Calculated properties

- delafossite CuRhO₂, rhodium self-interstitial: r²SCAN with HSE06 band edges (2+/+) thermodynamic transition level above the valence band edge 0.49 eV, (2+/+) thermodynamic transition level below the conduction band edge 1.76 eV, (+/0) thermodynamic transition level above the valence band edge 1.11 eV, (+/0) thermodynamic transition level below the conduction band edge 1.14 eV
- Cu2SiSe3 (Cc), interstitial Cu: r²SCAN with HSE06 band edges (remark: further charges may be stable) (+/−) thermodynamic transition level above the valence band edge 1.23 eV, (+/−) thermodynamic transition level below the conduction band edge 0.16 eV
- Ga3AlO6 (R-3), Si on Ga's site, site 6c at 0 0 0.07: DD-RSH-CAM (+/0) thermodynamic transition level above the valence band edge 6.74 eV, (+/0) thermodynamic transition level below the conduction band edge 0.02 eV
- cubic SrY₂O₄ (Fd3̄m), interstitial hydrogen atom: DD-RSH-CAM (+/−) thermodynamic transition level above the valence band edge 5.00 eV, (+/−) thermodynamic transition level below the conduction band edge 1.84 eV
- ZnBeTe2 (Pmn21), Zn on Te's site, site 2a at 0 0.1 0.38: DD-RSH-CAM (−/2−) thermodynamic transition level above the valence band edge 2.33 eV, (−/2−) thermodynamic transition level below the conduction band edge 0.54 eV
- orthorhombic BaSbO₂Cl (Cmcm), interstitial hydrogen atom: HSE06 (+/−) thermodynamic transition level above the valence band edge 2.56 eV, (+/−) thermodynamic transition level below the conduction band edge 1.42 eV
- triclinic AgZn₃InS₅ (P1), indium on the zinc site, Wyckoff position 1a (0.0, 0.19, 0.59): HSE06 (+/0) thermodynamic transition level above the valence band edge 2.37 eV, (+/0) thermodynamic transition level below the conduction band edge 0.03 eV
- CaMg(AsO4)F (C2/c), Ca vacancy: r²SCAN with HSE06 band edges (−/2−) thermodynamic transition level above the valence band edge 2.33 eV, (−/2−) thermodynamic transition level below the conduction band edge 3.99 eV
- wurtzite BN, nitrogen self-interstitial: DD-RSH-CAM (+/0) thermodynamic transition level above the valence band edge 1.80 eV, (+/0) thermodynamic transition level below the conduction band edge 5.57 eV, (0/−) thermodynamic transition level above the valence band edge 3.37 eV, (0/−) thermodynamic transition level below the conduction band edge 4.00 eV
- TiSi2O6 (C2/c), Al on Si's site: r²SCAN with HSE06 band edges (remark: further charges may be stable) (0/−) thermodynamic transition level above the valence band edge 1.59 eV, (0/−) thermodynamic transition level below the conduction band edge 3.62 eV
- monoclinic Cu₂HgIn₂S₅ (Cm), nitrogen atom occupying a sulfur lattice site, Wyckoff position 2a (0.29, 0, 0.53): HSE06 (0/−) thermodynamic transition level above the valence band edge 0.03 eV, (0/−) thermodynamic transition level below the conduction band edge 0.72 eV
- orthorhombic BaY₂Te₄ (Pnma), fluorine atom occupying a tellurium lattice site, 4c position, (x, y, z) = (0.37, 0.25, 0.53): HSE06 (+/0) thermodynamic transition level above the valence band edge 1.38 eV, (+/0) thermodynamic transition level below the conduction band edge 0.03 eV
- α-quartz SiO₂, nitrogen atom occupying an oxygen lattice site complexed with a nitrogen atom occupying an oxygen lattice site: PBE0 (remark: the host may rearrange around N_O–N_O(0); N_O–N_O(0) may not be converged) (+/0) thermodynamic transition level above the valence band edge 2.80 eV, (0/−) thermodynamic transition level above the valence band edge 5.00 eV
- Li6Nb2O7 (P-1), Li vacancy, site 2i at 0.26 0.12 0.15: r²SCAN with HSE06 band edges (remark: further charges may be stable; By its imaginary polar vibration the perfect crystal would distort at 0 K, and these numbers are for the undistorted form) (3+/2+) thermodynamic transition level above the valence band edge 0.54 eV, (3+/2+) thermodynamic transition level below the conduction band edge 0.75 eV, (2+/+) thermodynamic transition level above the valence band edge 0.61 eV, (2+/+) thermodynamic transition level below the conduction band edge 0.68 eV, (+/−) thermodynamic transition level above the valence band edge 0.81 eV, (+/−) thermodynamic transition level below the conduction band edge 0.47 eV
- tetragonal AgCuAl₂Te₄ (I4̄), aluminum-site vacancy, Wyckoff position 2d (0, 0.5, 0.75): HSE06 (−/2−) thermodynamic transition level above the valence band edge 0.70 eV, (−/2−) thermodynamic transition level below the conduction band edge 1.42 eV, (2−/3−) thermodynamic transition level above the valence band edge 1.10 eV, (2−/3−) thermodynamic transition level below the conduction band edge 1.02 eV
- monoclinic HfO₂, scandium atom occupying a hafnium lattice site complexed with a sulfur atom occupying an oxygen lattice site: PBE0 (remark: a level of S_O–Sc_Hf may be missing) (3+/+) thermodynamic transition level above the valence band edge 2.08 eV, (+/−) thermodynamic transition level above the valence band edge 2.74 eV
- cubic Sr₂NF (Fd3̄m), strontium-site vacancy: r²SCAN with HSE06 band edges (+/−) thermodynamic transition level above the valence band edge 1.16 eV, (+/−) thermodynamic transition level below the conduction band edge 1.28 eV, (−/2−) thermodynamic transition level above the valence band edge 1.29 eV, (−/2−) thermodynamic transition level below the conduction band edge 1.16 eV
- tetragonal ZrO₂ (P4₂/nmc), nickel atom occupying a zirconium lattice site: r²SCAN with HSE06 band edges (remark: further charges may be stable) (2−/3−) thermodynamic transition level above the valence band edge 4.84 eV, (2−/3−) thermodynamic transition level below the conduction band edge 0.87 eV, (3−/4−) thermodynamic transition level above the valence band edge 5.20 eV, (3−/4−) thermodynamic transition level below the conduction band edge 0.51 eV
- chalcopyrite AgInSe₂, nitrogen atom occupying a selenium lattice site: r²SCAN+rVV10 with HSE06 band edges (0/−) thermodynamic transition level above the valence band edge 0.05 eV, (0/−) thermodynamic transition level below the conduction band edge 0.88 eV
- cubic In₇AlP₈ (F4̄3m), oxygen atom occupying a phosphorus lattice site, 16e site (0.88, 0.88, 0.88): HSE06 (+/0) thermodynamic transition level above the valence band edge 1.27 eV, (+/0) thermodynamic transition level below the conduction band edge 0.42 eV, (0/−) thermodynamic transition level above the valence band edge 1.60 eV, (0/−) thermodynamic transition level below the conduction band edge 0.10 eV
- rhombohedral Y₂(CN₂)₃ (R3̄c), phosphorus atom occupying a nitrogen lattice site: r²SCAN with HSE06 band edges (remark: further charges may be stable) (0/2−) thermodynamic transition level above the valence band edge 4.57 eV, (0/2−) thermodynamic transition level below the conduction band edge 0.65 eV, (2−/4−) thermodynamic transition level above the valence band edge 5.03 eV, (2−/4−) thermodynamic transition level below the conduction band edge 0.19 eV
- beta-Si3N4 (P63/m), B on Si's site: r²SCAN with HSE06 band edges (0/−) thermodynamic transition level above the valence band edge 1.03 eV, (0/−) thermodynamic transition level below the conduction band edge 4.74 eV
- orthorhombic InAsS₃ (Cmc2₁), magnesium atom occupying an indium lattice site: DD-RSH-CAM (0/−) thermodynamic transition level above the valence band edge 0.01 eV, (0/−) thermodynamic transition level below the conduction band edge 1.54 eV
- monoclinic Cs₂Ba₃Cu₂Sb₂S₁₀ (C2/m), barium-site vacancy, Wyckoff position 2a (0, 0, 0): r²SCAN+rVV10 with HSE06 band edges (remark: further charges may be stable) (2+/0) thermodynamic transition level above the valence band edge 0.06 eV, (2+/0) thermodynamic transition level below the conduction band edge 2.35 eV, (0/2−) thermodynamic transition level above the valence band edge 0.49 eV, (0/2−) thermodynamic transition level below the conduction band edge 1.93 eV
- monoclinic HfZrO₄ (Pc), tungsten atom occupying a hafnium lattice site complexed with a magnesium atom occupying a hafnium lattice site, ordered arrangement of the alloy atoms: HSE06 (remark: the host may rearrange around Mg_Hf–W_Hf(+2)) (2+/+) thermodynamic transition level above the valence band edge 0.76 eV, (2+/+) thermodynamic transition level below the conduction band edge 4.82 eV
- monoclinic Sr₅SeS₄ (C2/m), fluorine atom occupying a selenium lattice site: DD-RSH-CAM (remark: further charges may be stable) (+/0) thermodynamic transition level above the valence band edge 4.02 eV, (+/0) thermodynamic transition level below the conduction band edge 0.05 eV
- tetragonal MgBeSi₂P₄ (I4̄), silicon-site vacancy, Wyckoff position 2d (0, 0.5, 0.75): HSE06 (2+/+) thermodynamic transition level above the valence band edge 0.54 eV, (2+/+) thermodynamic transition level below the conduction band edge 1.44 eV, (+/0) thermodynamic transition level above the valence band edge 0.59 eV, (+/0) thermodynamic transition level below the conduction band edge 1.39 eV
- MgTeO4 (P2/c), interstitial O: r²SCAN with HSE06 band edges (remark: further charges may be stable) (+/0) thermodynamic transition level above the valence band edge 1.23 eV, (+/0) thermodynamic transition level below the conduction band edge 2.38 eV
- CoSb2-type RhP₂, sulfur atom occupying a phosphorus lattice site, 4e site (0.34, 0.62, 0.13): r²SCAN with HSE06 band edges (remark: further charges may be stable) (+/0) thermodynamic transition level above the valence band edge 0.78 eV, (+/0) thermodynamic transition level below the conduction band edge 0.04 eV
- hexagonal La₃ZnGaSe₇ (P6₃), zirconium atom occupying a lanthanum lattice site: r²SCAN+rVV10 with HSE06 band edges (remark: further charges may be stable) (+/0) thermodynamic transition level above the valence band edge 1.50 eV, (+/0) thermodynamic transition level below the conduction band edge 0.96 eV, (0/2−) thermodynamic transition level above the valence band edge 1.95 eV, (0/2−) thermodynamic transition level below the conduction band edge 0.50 eV
- sapphire (Al₂O₃), nitrogen atom occupying an oxygen lattice site complexed with a calcium atom occupying an aluminum lattice site: r2SCAN (remark: the host may rearrange around Ca_Al–N_O(+2)) (2+/0) thermodynamic transition level above the valence band edge 1.12 eV
- CaCuP (P63/mmc), La on Ca's site: r²SCAN with HSE06 band edges (+/0) thermodynamic transition level above the valence band edge 0.24 eV, (+/0) thermodynamic transition level below the conduction band edge 0.17 eV